[PBEsol on HSE06 geometries] 4H-silicon carbide, C self-interstitial, 4H polytype, charge -1, spin 1/2, about Cs symmetry, nucleus: C with 4 Si at 1.86 to 1.89 Å, 2.79 Å from the atom with the most spin, mean of 2 alike: ¹³C isotropic hyperfine parameter a_iso = 13.9 MHz, ¹³C anisotropic hyperfine parameter b (A∥ = a + 2b) = 2.50 MHz, spin density integrated over the atom's Voronoi cell = 0.025 electrons